Calculated properties

Within DFT-r2SCAN, the (110) surface of NbRhAl2 (P4/mmm) (10.4 Å film) is found to have a density of states within about 0.2 eV of the Fermi level of 0.529 states/eV per atom.
the Hf<sub>3</sub>Rh<sub>2</sub>CuGaAl<sub>2</sub> (0 1 0) surface (#38) (18.5 Å thick film) was studied in DFT-r2SCAN (remark: doubtful), where its density of states within about 0.2 eV of the Fermi level equals 0.418 states/eV per atom.
Within HISS, a neutral Co interstitial in LaCoNi (P-6m2) (24-atom cell) (remark: doubtful: the average over energy may be far from the value at the Fermi level itself, and can even change the other way) is found to have a density of states within about 0.4 eV of the Fermi level of 0.371 states/eV per atom.
The (100) surface of Fr2RbNbTe4 (I-42m) (13.8 Å film) was studied in DFT-PBEsol (remark: doubtful: the cells may differ in a second way, such as a distortion that only some of them made, so their differences needn't come from the stated change), where its ionization energy equals 4.86 eV.
The (1 0 0) surface plane of MnCu<sub>4</sub>S<sub>5</sub> (manganese copper sulfide) (#82) (8.1 Å thick film) was studied in DFT-HSE06, where its magnetic moment equals 0.10 μB per atom.
Within mBEEF, ordered Na<sub>0.625</sub>Li<sub>0.375</sub> (#229) is found to have a computed band gap of 0.00 eV.
The neutral point defect In<sub>i</sub> in Ca-Ag-In compound Ca<sub>2</sub>AgIn<sub>8</sub> (#123) (44 atoms per supercell) was studied in r2SCAN+D4, where its density of states within about 0.4 eV of the Fermi level equals 0.380 states/eV per atom.
The (1 0 1) surface plane of Ga-Sn-Bi compound Ga<sub>2</sub>SnBi<sub>2</sub> (#139) (7.5 Å thick film) was studied in DFT-HSE06 (remark: doubtful: it includes the strain energy of another functional's geometry), where its surface energy equals 0.26 J/m².
Neutral Sc on the Sr site in strontium scandium ruthenium oxide Sr2ScRuO6 (No. 12) (30 atoms per supercell, pure elements as reference) was studied in MACE-MPA-0 (machine-learned potential) (remark: not the ground state), where its formation energy equals -0.59 eV.
Within DFT-r2SCAN, Sb substituting for Te (site 3 of 4) in Cd3Hg3S2Te4 (Pm) (1 in 8) is found to have a lattice constant a of 7.664 Å, a lattice constant b of 4.497 Å, a lattice constant c of 11.11 Å, a mean distance from the doped site to its 4 nearest neighbours of 2.751 Å and a change in volume per atom of -0.554 %.
The (10-10) surface plane of Hf-Ni-Au-Al compound HfNiAuAl (#164) (3.7 Å thick film) was studied in DFT-r2SCAN, where its work function equals 3.90 eV.
The (100) surface of CaTl2I4 (C2/m) (13.0 Å film) was studied in optB88-vdW (remark: doubtful: the cells may differ in a second way, such as a distortion that only some of them made, so their differences needn't come from the stated change), where its electron affinity equals 3.15 eV.
Within DFT-PBEsol, the (1 0 0) surface plane of CaMnFeGe<sub>2</sub> (calcium manganese iron germanide) (#119) (7.7 Å thick film) is found to have a computed band gap of 0.00 eV.
Within PET-OMat-S (machine-learned potential), the Ta-Ru-Pt compound Ta<sub>2</sub>RuPt (#12) is found to have a volume of 16.3 Å³ per atom.
Within DFT-HSE06, the (1 0 0) surface plane of Cs<sub>2</sub>CuAuI<sub>6</sub> (cesium copper gold iodide) (#139) (16.1 Å thick film) is found to have an ionization energy of 6.39 eV.
Within HSE06+D3(BJ), a neutral Cu interstitial in HfSnPt2S8 (P1) (24-atom cell, from the pure elements) (remark: doubtful: it includes the strain energy of another functional's geometry) is found to have a formation energy of 0.39 eV.